{"compound": "Y,F-codoped monoclinic ZrO2 (P21/c) with Y on 3.12% of cation sites and F on 1.56% of anion sites", "system": "unstressed, disorder represented by a single Zr31YO63F quasirandom cell", "method": "r2SCAN+rVV10", "average Bader charge of Y [e]": 2.25, "average Bader charge of Zr [e]": 2.68, "average Bader charge of O [e]": -1.34, "average Bader charge of F [e]": -0.81}
{"compound": "yttrium-substituted tetragonal HfO2 (P42/nmc) with a cation doping level of 6.25%, a compensating vacancy concentration of 1.56% of O sites and sequential dopant filling of adjacent cation layers parallel to (010) of the ferroelectric phase", "system": "supercell of Hf30Y2O63, σij = 0 for all components", "method": "r2SCAN+rVV10", "remark": "the tetragonal cell is distorted, and is tetragonal only on average", "average Bader charge of Y [e]": 2.26, "average Bader charge of Hf [e]": 2.73, "average Bader charge of O [e]": -1.37}
{"compound": "Hf0.5Zr0.5O2 (polar orthorhombic, Pca2_1) with Y on 6.25% of cation sites and O-site vacancies of which 1.56% of O sites are compensating and 1.56% uncompensated", "system": "unstressed, disorder represented by a single Hf15Zr15Y2O62 quasirandom cell", "method": "r2SCAN+rVV10", "average Bader charge of Y [e]": 2.24, "average Bader charge of Hf [e]": 2.72, "average Bader charge of Zr [e]": 2.61, "average Bader charge of O [e]": -1.36}
{"compound": "yttrium and tantalum co-doped tetragonal-phase HfO2 (P42/nmc), at 3.12% and 3.12% of cation sites, respectively", "system": "unstressed, disorder represented by a single Hf30YTaO64 quasirandom cell", "method": "r2SCAN+rVV10", "average Bader charge of Y [e]": 2.26, "average Bader charge of Hf [e]": 2.74, "average Bader charge of Ta [e]": 3.01, "average Bader charge of O [e]": -1.37}
{"compound": "HfO2 (polar orthorhombic, Pca2_1) with Y on 6.25% of cation sites and O-site vacancies of which 1.56% of O sites are compensating and 1.56% uncompensated", "system": "unstressed, disorder represented by a single Hf30Y2O62 quasirandom cell", "method": "r2SCAN+rVV10", "average Bader charge of Y [e]": 2.23, "average Bader charge of Hf [e]": 2.69, "average Bader charge of O [e]": -1.37}
{"compound": "tetragonal (P42/nmc) HfO2 with Y on 18.8% of the cation sites and compensating vacancies on 4.69% of the O sites", "system": "stress-free, one quasi-random Hf26Y6O61 cell", "method": "r2SCAN+rVV10", "remark": "the tetragonal cell is distorted, and is tetragonal only on average; nearer to cubic than to tetragonal", "average Bader charge of Y [e]": 2.26, "average Bader charge of Hf [e]": 2.73, "average Bader charge of O [e]": -1.38}
{"compound": "Y-doped m-Hf0.5Zr0.5O2 (P21/c), 6.25 cat% Y, with 1.56% compensating O vacancies", "system": "epitaxially strained to the (001) plane of the polar phase at 0% biaxial strain, in its own lowest-energy orientation, single Hf15Zr15Y2O63 SQS", "method": "r2SCAN+rVV10", "average Bader charge of Y [e]": 2.24, "average Bader charge of Hf [e]": 2.71, "average Bader charge of Zr [e]": 2.68, "average Bader charge of O [e]": -1.35}
{"compound": "yttrium and tungsten co-doped tetragonal-phase ZrO2 (P42/nmc), at 12.5% and 6.25% of cation sites, respectively", "system": "unstressed, disorder represented by a single Zr26Y4W2O64 quasirandom cell", "method": "r2SCAN+rVV10", "remark": "the tetragonal cell is distorted, and is tetragonal only on average", "average Bader charge of Y [e]": 2.26, "average Bader charge of Zr [e]": 2.70, "average Bader charge of W [e]": 3.12, "average Bader charge of O [e]": -1.33}
{"compound": "polar orthorhombic (Pca21) ZrO2 with Y on 12.5% of the cation sites, Ti on 6.25% of the cation sites and compensating vacancies on 3.12% of the O sites", "system": "stress-free, one quasi-random Zr26Y4Ti2O62 cell", "method": "r2SCAN+rVV10", "remark": "the polar phase is strongly distorted", "average Bader charge of Y [e]": 2.25, "average Bader charge of Zr [e]": 2.68, "average Bader charge of Ti [e]": 2.33, "average Bader charge of O [e]": -1.34}
{"compound": "Y-doped m-ZrO2 (P21/c), 6.25 cat% Y, with 1.56% compensating O vacancies", "system": "epitaxially strained to the (111) plane of the polar phase at +3% biaxial strain, in its own lowest-energy orientation, single Zr30Y2O63 SQS", "method": "r2SCAN+rVV10", "average Bader charge of Y [e]": 2.24, "average Bader charge of Zr [e]": 2.67, "average Bader charge of O [e]": -1.34}
{"compound": "Y,Nb co-doped antipolar orthorhombic Pbca HfO2 with 6.25% Y and 6.25% Nb on the cation sites", "system": "unstressed, disorder represented by a single Hf28Y2Nb2O64 quasirandom cell", "method": "r2SCAN+rVV10", "average Bader charge of Y [e]": 2.25, "average Bader charge of Hf [e]": 2.73, "average Bader charge of Nb [e]": 2.89, "average Bader charge of O [e]": -1.35}
{"compound": "tetragonal (P42/nmc) HfO2 with Y on 12.5% of the cation sites and compensating vacancies on 3.12% of the O sites, with the dopants filling adjacent cation planes in turn, normal to the polar phase's c axis", "system": "stress-free, Hf28Y4O62 cell", "method": "r2SCAN+rVV10", "remark": "the tetragonal cell is distorted, and is tetragonal only on average", "average Bader charge of Y [e]": 2.26, "average Bader charge of Hf [e]": 2.73, "average Bader charge of O [e]": -1.38}